Computed values

SnTiS4, 2D sheet, at the lattice parameters of TiSnSe4 / DFT (PBEsol) / E_vac − E_VBM 6.49 eV
BiSbSe3, 2D sheet, -2% in-plane biaxial strain / DFT (LDA) (remark: doubtful) / E_vac − E_VBM 5.48 eV
ordered InTe0.5Se0.5, 2D sheet, -2% in-plane uniaxial strain perpendicular to the shortest lattice vector / DFT (r2SCAN) (remark: doubtful) / E_vac − E_VBM 5.49 eV
SnZrP2Cl2, 2D sheet / DFT (LDA) (remark: doubtful) / E_vac − E_VBM 5.91 eV
tin monosulfide, 2D sheet, uniaxial Δa/a0 = +1.6%, with a the shortest lattice vector / hybrid DFT (HSE06) (remark: doubtful: the k-points may have missed a band edge, or a crossing of bands) / E_vac − E_VBM 4.79 eV
indium monotelluride, 2D sheet / DFT (PBEsol) / E_vac − E_VBM 5.48 eV
ordered SnS1.25Se0.75, 2D sheet / DFT (r2SCAN) (remark: doubtful) / E_vac − E_VBM 6.40 eV
cadmium chloride, 2D sheet / PBE+D3(BJ) / E_vac − E_VBM 8.03 eV
ordered ZrSe1.5S0.5, 2D sheet / DFT (PBE) / E_vac − E_VBM 5.65 eV
ordered W0.5Mo0.5O3, 2D sheet, +2.4% in-plane biaxial strain / DFT (PBE) (remark: doubtful) / E_vac − E_VBM 8.36 eV
ordered GaTe0.5Se0.5, 2D sheet, +3% in-plane biaxial strain / hybrid DFT (HSE06) (remark: doubtful) / E_vac − E_VBM 6.16 eV
titanium disulfide, 2D sheet, at the lattice parameters of HfS2 / DFT (PBEsol) / E_vac − E_VBM 6.33 eV
HfSTe, 2D sheet, +0.75% in-plane biaxial strain / HSE06@PBE (remark: doubtful) / E_vac − E_VBM 5.65 eV
molybdenum ditelluride, 2D sheet, +1% in-plane biaxial strain / rev-vdW-DF2 / E_vac − E_VBM 5.14 eV
Bi6SSe4Te4, sheet / DFT (LDA) (remark: doubtful) / E_vac − E_VBM 6.06 eV
CdAs2SnS6, 2D sheet / optB88-vdW / E_vac − E_VBM 6.16 eV
ordered BiScSe0.5Te2.5, 2D sheet / DFT (PBE) (remark: doubtful) / E_vac − E_VBM 4.62 eV
thallium iodide, 2D sheet / SCAN / E_vac − E_VBM 5.50 eV
zirconium diselenide, 2D sheet / DFT (r2SCAN) / E_vac − E_VBM 6.02 eV
Sb2SSeTe, 2D sheet, +4.5% in-plane biaxial strain / r2SCAN+D3(BJ) (remark: doubtful) / E_vac − E_VBM 5.38 eV
Sb2Se3, sheet / DFT (LDA) / E_vac − E_VBM 5.45 eV
chromium(III) chloride, 2D sheet, +2% in-plane biaxial strain / hybrid DFT (HSE06) / E_vac − E_VBM 8.47 eV
ordered Mo0.25W0.75Se2, 2D sheet, +1% in-plane biaxial strain / DFT (PBEsol) / E_vac − E_VBM 5.24 eV
InBi2SbTe6, 2D sheet / PBEsol+D3(BJ) (remark: doubtful) / E_vac − E_VBM 5.27 eV
tungsten diselenide, 2D sheet, +4% in-plane biaxial strain / optB86b-vdW / E_vac − E_VBM 5.40 eV
Sn2TiS3Se3, 2D sheet, uniaxial Δa/a0 = +1%, with a the shortest lattice vector / hybrid DFT (HSE06) (remark: doubtful) / E_vac − E_VBM 6.62 eV
arsenic triselenide, 2D sheet / rSCAN / E_vac − E_VBM 5.45 eV
WSeTe, sheet, +2% biaxial strain in its plane / DFT (PBE) (remark: doubtful) / E_vac − E_VBM 5.34 eV
ordered MoS0.5Se1.5, 2D sheet, uniaxial Δa/a0 = -1.5%, with a the shortest lattice vector / vdW-DF-cx (remark: doubtful) / E_vac − E_VBM 5.38 eV
ordered Sn0.5Ge0.5Se0.5Te0.5, 2D sheet, +1.6% in-plane uniaxial strain perpendicular to the shortest lattice vector / PBE+D3(BJ) (remark: doubtful) / E_vac − E_VBM 4.30 eV
cobalt chloride, 2D sheet, +2.4% in-plane biaxial strain / DFT (r2SCAN) / E_vac − E_VBM 7.06 eV
HfZrSn4S12, sheet, +1% uniaxial strain along a shortest lattice vector / LAK / E_vac − E_VBM 7.21 eV